La₃Pd₂Cu₉ (No. 71) by DFT-r2SCAN -> (ρλ)_max (worst transport axis) 28.9 ×10⁻¹⁶ Ω m²
La₂Au₂In₃ (No. 12) by DFT-r2SCAN -> plasma energy 3.61 eV, rms Fermi velocity ⟨v_F²⟩^(1/2) 4.30 ×10⁵ m/s, product of electrical resistivity ρ and carrier mean free path λ 18.2 ×10⁻¹⁶ Ω m², smallest intraband plasma frequency 3.34 eV, Drude plasma energy (maximum over directions) 4.02 eV, best-axis ρλ 15.5 ×10⁻¹⁶ Ω m²
PtZn4 (I4/m) by DFT-r2SCAN -> optical reflectivity R at 450 nm 60 %, optical reflectivity R at 550 nm 64 %, optical reflectivity R at 633 nm 69 %, optical reflectivity R at 650 nm 70 %
Bi₂CoPdO₆ (No. 14) by r2SCAN+U shifted to the HSE06 gap -> static refractive index n(0) 2.91, high-frequency dielectric constant 8.49, index of refraction n for 589 nm light 3.55, long-wavelength refractive-index anisotropy 0.081, Δn at 589 nm 0.159, photon energy hν at the 1 per micron onset of direct absorption 1.97 eV
Ba₂SrBiO₆ (No. 14) by DFT-r2SCAN -> orbital-resolved DOS at E_F for Ba 5d (eV⁻¹ per Ba atom) 0.042, orbital-resolved DOS at E_F for Sr 4d (eV⁻¹ per Sr atom) 0.028, orbital-resolved DOS at E_F for Bi 6s (eV⁻¹ per Bi atom) 0.001, orbital-resolved DOS at E_F for Bi 6p (eV⁻¹ per Bi atom) 0.004, orbital-resolved DOS at E_F for O 2p (eV⁻¹ per O atom) 0.68
Na₄Np₃PuS₈ (No. 166) by DFT-r2SCAN -> onset of opposite-spin states below the top of the valence band 2.26 eV, opposite-spin conduction band edge above the CBM 0.80 eV
InNbSeS (No. 156) by DFT-r2SCAN -> E_f -0.92 eV/atom
Hf₂IrCu (No. 11) by DFT-r2SCAN -> interband imaginary permittivity ε″ at 3 eV 14, interband imaginary permittivity ε″ at 5 eV 11
Zr₃SiO (No. 63) by DFT-r2SCAN -> orbital-resolved DOS at E_F for Zr 4d (eV⁻¹ per Zr atom) 0.46, orbital-resolved DOS at E_F for Si 3p (eV⁻¹ per Si atom) 0.067, orbital-resolved DOS at E_F for O 2p (eV⁻¹ per O atom) 0.060
LaTaN2S (P4mm) by r2SCAN shifted to the HSE06 gap -> static refractive index n(0) 2.77, high-frequency dielectric constant 7.66, index of refraction n for 589 nm light 3.09, long-wavelength refractive-index anisotropy 0.216, Δn at 589 nm 0.422, photon energy hν at the 1 per micron onset of direct absorption 2.29 eV
K3FeCl5 (I422) by r2SCAN+U+rVV10 -> nearest-neighbour Fe–Cl distance 2.30 Å, nearest-neighbour K–Cl distance 3.05 Å
La₃Pd₄ (No. 148) by DFT-r2SCAN -> La 5d orbital occupancy per atom 2.0, band center ε_5d − E_F of occupied La states -2.46 eV, La 4f orbital occupancy per atom 0.2, band center ε_4f − E_F of occupied La states -2.48 eV, Pd 4d orbital occupancy per atom 9.2, band center ε_4d − E_F of occupied Pd states -3.26 eV